Relaxed structures from a DFT study of the gas-phase ligand exchange Mo((CH3)3CN)2Cl2 + Al(CH3)3 → Mo((CH3)3CN)2(CH3)Cl + Al(CH3)2Cl

They can include metastable forms and fragments. Learned potentials proposed many of the starting structures.

A free molecule (9 C, 1 Cl, 21 H, 1 Mo and 2 N atoms, singlet), relaxed in ωB97X-D3(BJ):
34
pbc="F F F"
Mo 1.806 -0.217 0.244
C 2.394 0.915 1.926
H 3.153 1.644 1.597
H 2.834 0.227 2.667
H 1.565 1.46 2.399
C 0.931 2.572 -2.558
H 1.551 1.94 -3.212
H 0.243 3.161 -3.186
H 1.595 3.265 -2.019
C 0.144 1.705 -1.566
C -0.688 2.586 -0.624
H -0.034 3.278 -0.071
H -1.231 1.968 0.106
H -1.419 3.178 -1.198
C -0.748 0.709 -2.318
H -0.135 0.042 -2.943
H -1.322 0.093 -1.613
H -1.457 1.246 -2.968
N 1.103 0.971 -0.767
C -0.484 -2.799 2.38
H -0.212 -2.187 3.254
H -1.423 -3.331 2.604
H 0.311 -3.542 2.217
C -0.653 -1.914 1.137
C -1.736 -0.855 1.379
H -1.867 -0.225 0.488
H -1.456 -0.206 2.223
H -2.7 -1.336 1.61
C -0.985 -2.771 -0.091
H -1.934 -3.309 0.062
H -0.188 -3.508 -0.27
H -1.079 -2.141 -0.989
N 0.615 -1.256 0.899
Cl 3.509 -1.363 -0.797

The products' complex (1 Al, 11 C, 2 Cl, 27 H, 1 Mo and 2 N atoms, singlet), relaxed in ωB97X-D3(BJ):
44
pbc="F F F"
Mo -0.425 0.989 0.908
C -2.144 -1.319 3.23
H -2.42 -2.154 3.892
H -3.004 -1.085 2.584
H -1.918 -0.438 3.848
C -0.921 -1.701 2.383
C -1.23 -2.904 1.485
H -1.489 -3.775 2.107
H -2.08 -2.687 0.822
H -0.361 -3.17 0.865
C 0.298 -1.961 3.278
H 1.176 -2.241 2.677
H 0.547 -1.059 3.856
H 0.077 -2.784 3.976
N -0.61 -0.557 1.551
C 1.978 -1.193 -0.305
H 1.362 -1.603 0.504
H 2.471 -2.029 -0.825
H 2.753 -0.552 0.142
C 1.129 -0.389 -1.294
C -0.019 -1.233 -1.86
H -0.616 -0.639 -2.568
H 0.375 -2.116 -2.387
H -0.681 -1.572 -1.051
C 2.035 0.093 -2.436
H 2.87 0.694 -2.049
H 2.452 -0.773 -2.971
H 1.476 0.695 -3.169
N 0.541 0.787 -0.607
Cl 0.597 1.905 2.784
Cl -0.569 3.5 0.223
Al 0.545 2.541 -1.497
C 2.304 3.389 -1.552
H 2.195 4.487 -1.512
H 2.923 3.099 -0.685
H 2.874 3.153 -2.467
C -2.471 1.102 0.337
H -2.618 1.779 -0.513
H -2.967 1.545 1.221
H -2.924 0.123 0.128
C -0.681 2.506 -3.027
H -1.589 1.918 -2.814
H -0.23 2.097 -3.947
H -1.012 3.532 -3.266

The reactants' complex (1 Al, 11 C, 2 Cl, 27 H, 1 Mo and 2 N atoms, singlet), relaxed in ωB97X-D3(BJ):
44
pbc="F F F"
Mo -1.109 -0.244 -0.541
C -2.315 3.069 -1.669
H -2.517 4.143 -1.804
H -3.259 2.563 -1.418
H -1.936 2.656 -2.615
C -1.288 2.866 -0.546
C -1.843 3.345 0.802
H -2.752 2.784 1.064
H -1.105 3.203 1.606
H -2.091 4.416 0.739
C 0.041 3.549 -0.891
H 0.448 3.146 -1.831
H -0.118 4.631 -1.013
H 0.783 3.397 -0.093
N -1.055 1.443 -0.436
C 2.303 -1.358 1.65
H 3.209 -0.946 2.12
H 2.614 -2.148 0.951
H 1.679 -1.809 2.435
C 1.543 -0.242 0.924
C 1.106 0.82 1.936
H 0.429 0.381 2.685
H 0.583 1.646 1.441
H 1.988 1.226 2.454
C 2.408 0.362 -0.188
H 3.326 0.796 0.237
H 1.857 1.151 -0.72
H 2.688 -0.412 -0.918
N 0.352 -0.831 0.281
Cl -0.674 -0.276 -2.829
Cl -2.91 -0.493 0.905
Al 0.094 -2.761 -0.14
C -1.754 -2.553 -1.069
H -2.505 -1.872 -1.51
H -1.448 -3.153 -1.945
H -2.345 -3.171 -0.375
C 1.448 -3.287 -1.46
H 2.459 -3.407 -1.036
H 1.513 -2.553 -2.281
H 1.185 -4.258 -1.918
C -0.202 -3.789 1.502
H -0.805 -3.22 2.231
H -0.76 -4.717 1.283
H 0.733 -4.093 2.002
